Simulation summary

| compound | symmetry | system | functional | remark | result |
|---|---|---|---|---|---|
| KScZr₂O₆ | Amm2 | - | r²SCAN | doubtful: it includes the strain energy of another functional's geometry | formation enthalpy -3.35 eV atom⁻¹ |
| WTiMo₂S₈ | Pm | - | r2SCAN+rVV10 | doubtful: it includes the strain energy of another functional's geometry | formation enthalpy -0.98 eV atom⁻¹ |
| Li4Mg2PbSn | R-3m | +3% uniaxial strain along [0001] | GGA-PBEsol | - | DOS within ~0.2 eV of EF 0.240 states/eV per atom |
| IrNi₃Sn₄ | R3m | - | RPBE | - | V/N 18.1 Å3/atom |